DFT results

compound	space group	method	remark	energy of mixing from FrCdCl3 and FrCdI3 in the Pm-3m structure [meV/atom]
FrCdI$_2$Cl	No. 123	optPBE-vdW	doubtful: the cell and its end members may not have kept one structure	21.65